Calculated properties

With HSE06, we obtain for CaSrF4 [P4/mmm] a calculated bandgap of 9.02 eV. With LDA, we obtain for Sn2ZnLaSi [I4mm] a calculated bandgap of 0.00 eV. Calculations on Sc2AsN [P4/mmm] with LDA yield a N(E) within ~0.4 eV of E_F of 0.102 states/eV per atom. Calculations on Cs2Sb2STe3 [P1] with GGA-PBEsol yield a calculated E_g^dir of 1.389 eV. Calculations on SnAl2O5 [Cmcm] with r²SCAN yield a density of 4.794 g/cm3, a mean nearest-neighbour (NN) spacing of 1.877 Å, a cell parameter a of 3.637 Å, a b-axis length of 9.571 Å, a c of 10.06 Å and an average of the 6 shortest interatomic distances from the Sn site of 2.060 Å. With r²SCAN, we obtain for V2Mg3O8 [Cmce] a volume of 11.0 Å^3/atom. Calculations on WMo3O12 [P1] (biaxially strained by +1.5% in the (001) plane) with GGA-PBEsol yield a volume of 13.7 Å^3/atom. Calculations on zinc-blende ZnS (applied [110]–[001] shear of +4.5%) with GGA-PBEsol yield a lowest zone-center optical phonon frequency (negative if imaginary) of 274.8 cm⁻¹, a direction-averaged lattice contribution to the thermal conductivity at room temperature of 37.65 W m-1 K-1 and an orientation-averaged phonon thermal conductivity at room temperature for isotopically pure material of 42.77 W m-1 K-1. Measurements on unstrained ZnS (sphalerite, F-43m) find a thermal conductivity of 26.6 W/(m K) (single crystal, 273 K). With HSE06, we obtain for Zn2HfGe [P4/mmm] a N(E) within ~0.2 eV of E_F of 0.324 states/eV per atom, an average v_F of 7.725 10⁵ m/s, a shear modulus (VRH average) of 59.99 GPa, an E_VRH of 151.9 GPa, a stiffness matrix element C11 of 200.7 GPa and a stiffness matrix element C12 of 78.30 GPa. With r²SCAN, we obtain for AlLiCa [P-62m] (at the lattice parameters of CaMgAl) (remark: doubtful) a N(E) within ~0.2 eV of E_F of 0.925 states/eV per atom. Calculations on CuAcF6 [C2/m] (at 7.5 GPa) with LDA yield a largest local spin magnetic moment μ_spin of 1.044 μB. Calculations on FeNa2Br4 [Cmmm] with PBEsol+DMFT yield a calculated bandgap of 2.95 eV.